| Compound | Case | Method | Remark | Ground-state IAO charge of C [e] |
|---|---|---|---|---|
| nitrided SiO2 on the (0001) and (000-1) faces of 4H-SiC | C atom (bonded to 4 Si at 1.81 to 1.98 Å; 2.8 Å from the defect's centre; 1.3 Å into the 4H-SiC from the interface at the Si face (0001) of 4H-SiC) at interstitial H (charge +1; 1.5 Å into the amorphous SiO2 from the interface at the Si face (0001) of 4H-SiC) in a stack | hybrid DFT (HSE06) | one small model of the interface; includes a wider rearrangement of the stack; atoms move off their sites | -1.04 |